Compound	Space group	Functional	Magnetisation [T]	Spin polarisation at Fermi level [%]
Zn4IrNi5	No. 123	r2SCAN	0.16	-10